Simulation summary

Q: What does r2SCAN+rVV10 give for Au4GaBi5 [C2/m]?
A: The absorption cross section per particle volume (C_abs/V) for a small sphere immersed in water, 400 to 700 nm is 12 μm²/μm³ and the absorption cross section per particle volume (C_abs/V) for a small sphere immersed in water, 700 to 1350 nm is 2.8 μm²/μm³.

Q: What does r2SCAN give for Rb2In7Bi [P-4m2]?
A: The absorption cross section per particle volume (C_abs/V) for a small sphere immersed in water, 400 to 700 nm is 18 μm²/μm³ and the absorption cross section per particle volume (C_abs/V) for a small sphere immersed in water, 700 to 1350 nm is 5.6 μm²/μm³.

Q: What does r2SCAN give for La2Pd3GaSn4 [P-4m2]?
A: The absorption cross section per particle volume (C_abs/V) for a small sphere immersed in water, 400 to 700 nm is 17 μm²/μm³ and the absorption cross section per particle volume (C_abs/V) for a small sphere immersed in water, 700 to 1350 nm is 6.4 μm²/μm³.

Task: estimate the r2SCAN result for Hf8C3N3S2 [P-3m1].
Answer: absorption cross section per particle volume (C_abs/V) for a small sphere immersed in water, 400 to 700 nm 24 μm²/μm³ and absorption cross section per particle volume (C_abs/V) for a small sphere immersed in water, 700 to 1350 nm 4.0 μm²/μm³

Task: estimate the r2SCAN result for Sc2AsP [P63/mmc].
Answer: absorption cross section per particle volume (C_abs/V) for a small sphere immersed in water, 400 to 700 nm 11 μm²/μm³ and absorption cross section per particle volume (C_abs/V) for a small sphere immersed in water, 700 to 1350 nm 4.5 μm²/μm³

Task: estimate the r2SCAN result for Ba2AgAu4Zn3 [P-4m2].
Answer: absorption cross section per particle volume (C_abs/V) for a small sphere immersed in water, 400 to 700 nm 24 μm²/μm³ and absorption cross section per particle volume (C_abs/V) for a small sphere immersed in water, 700 to 1350 nm 5.5 μm²/μm³

Task: estimate the r2SCAN+rVV10 result for LaAcTh2As4 [P2/m].
Answer: absorption cross section per particle volume (C_abs/V) for a small sphere immersed in water, 400 to 700 nm 8.4 μm²/μm³ and absorption cross section per particle volume (C_abs/V) for a small sphere immersed in water, 700 to 1350 nm 16 μm²/μm³

Task: estimate the r2SCAN result for Ba2Au4GeSi3 [P-4m2].
Answer: absorption cross section per particle volume (C_abs/V) for a small sphere immersed in water, 400 to 700 nm 22 μm²/μm³ and absorption cross section per particle volume (C_abs/V) for a small sphere immersed in water, 700 to 1350 nm 6.7 μm²/μm³